| Compound | System | Theory | Remark | Result |
|---|---|---|---|---|
| HfO2 on indium-terminated (001) InAs | As atom (bonded to 4 In at 2.63 to 2.65 Å; 8.2 Å into the InAs from the interface) in a stack | r2SCAN ΔSCF on HSE06 geometries | atoms' shifts narrowly missed their lab check; one small model of the interface | As 3d core-level shift with respect to the mean binding energy in the InAs interior 0.00 eV |
| wurtzite GaN with Zn on 16.7% of the cation sites and Ti on 16.7% of the cation sites | stress-free, one quasi-random Ga32Zn8Ti8N48 cell, single domain | hybrid DFT (HSE06) | the same calculation in r2SCAN+rVV10 missed its lab check | piezoelectric coefficient d33 4.0 pm/V; piezoelectric coefficient d31 -1.8 pm/V; piezoelectric coefficient d15 -2.3 pm/V; thin-film piezoelectric coefficient d33,f along c, substrate-clamped 2.77 pm/V |